Simulation summary

orthorhombic Sr₃As₄ (110)/cubic BaSnO₃ (100) heterostructure
functional: r2SCAN+rVV10 with HSE06 band edges
valence band offset (Sr₃As₄ relative to BaSnO₃): 2.84 eV
conduction band offset (Sr₃As₄ relative to BaSnO₃): 1.39 eV

BMg₂ (P3̄m1)
functional: r²SCAN
magnetic moment per atom: 0.00 μ_B/atom

GaTa₂ (P4₂/mnm)
functional: r²SCAN
volume per atom: 16.7 Å^3/atom

cubic Au (111)/rhombohedral TeO₃ (0001) stack
functional: r2SCAN+rVV10
remark: this method failed a lab check: work of separation
W_sep: 1.60 J/m^2